Formula; Space group; Method; Calculated widest band gap in the vicinity of the Fermi level [eV]; Calculated HOMO-LUMO energy gap ΔEHL [eV]
Ge1 Hf1 O8 Si1 Sn1; I4̄m2, No. 119; DFT (PBE); 2.171; 2.171